Simulation summary

Calculations on the recoil ejection of Hf from the surface of monoclinic HfO$_{2}$(-111), initially bare, with O replaced by S at 0.8 per nm² (surface-normal outward recoil, Hf with 5 Hf-O / 1 Hf-S bonds to the surface, 1.13 Å below the topmost atom, lateral cell 1.31 nm², 0 K) with r²SCAN (remark: not checked against measurements) yield an unrelaxed binding energy of Hf (cost of removal as a neutral atom, all atoms fixed) of 23.47 eV.